Simulation summary

GeS2 in the amorphous state, reaction Ge-S + HCl → Ge-Cl + H-S of one molecule with one Ge-S bond, mean over 3 typical bonds by PBE0-D3(BJ) on r²SCAN+rVV10 geometries (remark: the same calculation in r2SCAN+rVV10 missed its lab check on reaction energies; a learned potential made the glass) -> ΔE_rxn (vs. free molecule + empty glass, negative = favourable) 0.04 eV
p(2×2) asymmetric-dimer phase of bare Si(100), band of the C-C stretch of CH bonded to two C and Hf (mixed with the rock of CH3 bonded to N; the lower in wavenumber of 2 such; one mode per cell) at the reacting site after the step HfCp(NMe2)3 → Hf(C5H5)(NMe2)2* + NMe2*, 1.2 nm² cell by PBEsol (remark: the product may have lower forms) -> harmonic frequency 1128 1/cm
an O vacancy near the interface of Al2O3 on Al0.25Ga0.75N(0001), 3.1 Å into the amorphous Al2O3 from interface 1, the Ga face, (0001), of Al0.25Ga0.75N against Al2O3, at a site bonded to 3 Al by r2SCAN (remark: one site in one model; a metastable level in HSE06; not converged with the cell's size; a lower structure may be missing; the same calculation in HSE06 missed its lab check) -> energy of the +2/+1 transition level relative to the valence-band edge of Al0.25Ga0.75N 2.80 eV
near-interfacial V_O defect with one F atom added, a-HfO2 on a-Al2O3, 0.9 Å into the amorphous HfO2 from interface 1 by HSE06 (remark: one site in one model) -> M_tot (spin) for charge state +1 0.00 μB, nearest-neighbour distance of the F atom (F–Al), q = +1 1.795 Å, q_IAO(F), charge state +1 -0.49 e
hydroxylated α-Al2O3(0001) termination with 15.3 μ-OH/nm², C atom (in C4H10AlO; bonded to 2 H, O and C) of the adsorbed product of the step O-AlEt2* + H2O2 → O-AlEt(OEt)* + H2O (earlier: AlEt3 monomer binds at O-H and loses Et as C2H6), coverage 0.73 per nm² by PBEsol ΔSCF on r²SCAN+rVV10 geometries (remark: its lab check passed, but had no case like this; the product may have lower forms) -> C 1s core-level binding energy (CLBE, from the surface's pre-adsorption vacuum level, aligned to one measured peak) 290.49 eV
Zn solute diffusion along the fcc-Rh Σ7 (321)/[-111] symmetric tilt GB by RPBE (remark: the same calculation in r2SCAN missed its lab check) -> Arrhenius activation energy for diffusion along [-111], including any point-defect formation term 1.66 eV, Arrhenius activation energy for diffusion along [1-45], including any point-defect formation term 1.66 eV
amorphous oxide of In and Ga in the atomic ratio 1:2, O atom (bonded to 3 Ga; 3.25 Å from the defect) at an O vacancy (charge +2; the missing O was bonded to 3 Ga; nearest metals Ga at 2.2 Å, Ga at 2.6 Å, Ga at 2.6 Å, Ga at 3.1 Å and Ga at 3.2 Å) by HSE06 on r²SCAN geometries (remark: such values missed their lab check; a learned potential made the glass; includes a lasting rearrangement of the glass) -> oxygen-17 quadrupolar coupling C_Q 5.32 MHz
trigonal LiNbO3, Y_Nb by r2SCAN -> QTAIM charge of the Y atom with the defect in the 0 charge state 2.26 e